Simulation summary

Sc-Ru-Pd compound Sc4RuPd in P4/mmm, no. 123 by DFT-r2SCAN → unscreened plasma frequency 2.81 eV, √⟨v_F²⟩ 2.82 ×10⁵ m/s, ρ_0 × λ 21.0 ×10⁻¹⁶ Ω m², plasma frequency along the direction where it is lowest 1.45 eV, ħω_p (max) 3.28 eV, product of resistivity and electron mean free path along the most favourable axis 15.8 ×10⁻¹⁶ Ω m²
thallium nickel chromium chloride TlNiCrCl6 in P312, no. 149 by r2SCAN+U+rVV10 shifted to the HSE06 gap → long-wavelength limit of the optical refractive index n_∞ 1.93, electronic dielectric constant 3.72, RI at 589 nm 1.99, static electronic birefringence 0.016, birefringence at a wavelength of 589 nm 0.020, ν_d 18
LaYPSe in R3m, no. 160 by r2SCAN+rVV10 → Im ε_inter at ħω = 3 eV 5.7, Im ε_inter at ħω = 5 eV 8.8
Sr-Rh-Cu-Zn compound Sr2RhCu6Zn in C2/m, no. 12 by DFT-r2SCAN → real part of the relative permittivity at 633 nm -5.5, imaginary part of the dielectric function at 633 nm 18
Ta-Ru-Ga compound Ta6RuGa in Pm-3, no. 200 by DFT-r2SCAN → DOS(E_F) (with SOC) 0.63 per eV per atom
strontium platinum germanide Sr2Pt8Ge in Amm2, no. 38 by DFT-r2SCAN → Im ε_inter at ħω = 3 eV 12, Im ε_inter at ħω = 5 eV 5.3
telluronevskite (Bi3TeSe2) in P-3m1 by r2SCAN+rVV10 → Bi 6s electron count per atom (filled states) 1.9, bismuth 6s band centre (filled states only, Fermi level at zero) -10.97 eV, Bi 6p electron count per atom (filled states) 2.6, Te 5s electron count per atom (filled states) 1.9, tellurium 5s band centre (filled states only, Fermi level at zero) -11.39 eV, Te 5p electron count per atom (filled states) 4.3
PZT 50/50 in I4mm, no. 107 by DFT-r2SCAN → electron band mass 1.00 m0
zirconium gallium nitride Zr4GaN2 in Cmcm, no. 63 by DFT-r2SCAN → Im ε_inter at ħω = 3 eV 12, Im ε_inter at ħω = 5 eV 7.6
ZnGeSe2 in R3m, no. 160 by r2SCAN+rVV10 → energy separation ΔE to the next valence band 0.63 eV
hafnium nickel antimonide HfNi5Sb in P4/mmm, no. 123 by DFT-r2SCAN → volume-normalized absorption cross section of a small nanosphere in water (400–700 nm) 13 μm²/μm³, volume-normalized absorption cross section of a small nanosphere in water (700–1350 nm) 3.1 μm²/μm³
Sc4Ru3Al in P4/mmm by DFT-r2SCAN → Im ε_inter at ħω = 3 eV 15, Im ε_inter at ħω = 5 eV 9.6